Calculated properties

O diffusing outward at the Ru(10-11) surface, weakest-bound of 7 O adatoms per supercell (10.6 atoms/nm²), from its preferred site 2.15 to 4.3 Å below the surface to its preferred subsurface site in the top 2.15 Å, others still adsorbed by RPBE on rescaled rev-vdW-DF2 geometries (remark: not checked against measurements) => overall activation barrier E<sub>a</sub> (not ZPE-corrected) 1.42 eV
GaN(10-10), with one NH2 on each top Ga and one H on each top N, etch step *Ga + *NH2 + HF(g) + H2O(g) → *Ga-F + H2O(g) + NH3(g) (HF turning NH2 into NH3, with H2O as the proton's relay), 0.99 nm² cell by RPBE//r²SCAN+rVV10 (remark: not checked against measurements; a better way to the gas may need less) => effective barrier (largest energy rise from an earlier to a later state along the pathway, including desorption) 0.61 eV